Calculated properties

- ordered Zr0.5Ti0.5S2 in P-3m1, No. 164, neutral hydrogen interstitial, 24-atom cell: PBE+D3(BJ) maximum host-atom displacement 0.117 Å
- Ge2SiC in P3m1, No. 156, phosphorus-on-silicon substitution, 1 in 9: PW91 (remark: doubtful: it includes the strain energy of another functional's geometry) substitution energy E_sub 0.15 eV
- MgCd2O3 in P-3m1, No. 164, neutral vacant magnesium site, 24-atom cell, from the pure elements: revPBE+D3(BJ) (remark: doubtful: it includes the strain energy of another functional's geometry) formation enthalpy 8.21 eV
- GeSc2Te2S2 in I-4m2, No. 119: PBE (remark: doubtful: it includes the strain energy of another functional's geometry) formation energy per atom -0.93 eV per atom
- WRuIr2O8 in Cmmm, No. 65, neutral vacant iridium site, 24-atom cell, from the pure elements: revTPSS (remark: doubtful: it includes the strain energy of another functional's geometry) formation enthalpy 0.80 eV
- GaAl2N2As in P2_1, No. 4, (100) facet, 10.3 Å film: PBE electron affinity 3.91 eV
- MoS2, Cl substituting for S in a sheet, 12.5% Cl: MS2 (remark: doubtful) WF 4.14 eV
- PbF2 in Fm-3m, No. 225: LDA (remark: doubtful: it includes the strain energy of another functional's geometry) formation energy per atom -2.48 eV per atom; vs experiment: formation enthalpy -161.6 kcal/mol (β, 298 K)